DFT (r2SCAN) run on Pd2Pt2CoNi in P21/m, 2 + 2 superlattice finished: average DOS within approximately ±0.4 eV of the Fermi level = 0.913 states/eV per atom, spin polarization ratio near the Fermi energy = -60.02 %, maximum local spin moment = 2.289 μB
DFT (r2SCAN) run on IrGe (iridium germanide) in Pnma finished: average DOS within approximately ±0.4 eV of the Fermi level = 0.483 states/eV per atom
DFT (r2SCAN) run on TiSnS4 in Imma, 1 + 1 superlattice finished: ρ = 3.719 g/cm³, nearest-neighbor distance averaged over all atoms = 2.473 Å, lattice constant a = 6.982 Å, lattice parameter b = 7.332 Å, c-axis length = 10.29 Å, average distance between Sn and its 6 nearest neighbours = 2.565 Å
DFT-PBEsol run on Y4Zn2MgAl in P4/mmm, 2 + 2 superlattice finished: calculated energy gap = 0.00 eV
MS0 run on Mg4ZnSiAl4 in Pmmm, 1 + 1 superlattice finished: volume per atom = 18.2 Å³/atom
DFT (LDA) run on CdTiAlGa intermetallic in Pmmm, superlattice with 1/1 periodicity finished: average DOS within approximately ±0.4 eV of the Fermi level = 0.402 states/eV per atom, G_VRH = 69.08 GPa, aggregate Young's modulus Y (VRH) = 172.7 GPa, isotropic Poisson ratio (VRH) = 0.250, polycrystalline longitudinal elastic wave velocity vl = 5.562 km/s, S-wave velocity of the polycrystalline material = 3.212 km/s
DFT (r2SCAN) run on Nb2NiPtGe2 in P21/c, 2 + 2 superlattice finished: formation energy = -0.57 eV per atom
DFT (r2SCAN) run on LaYNi2Au in Amm2, 1 + 1 superlattice finished: ρ = 8.894 g/cm³, nearest-neighbor distance averaged over all atoms = 2.632 Å, lattice constant a = 3.775 Å, lattice parameter b = 3.868 Å, c-axis length = 13.87 Å, average distance between La and its 10 nearest neighbours = 3.084 Å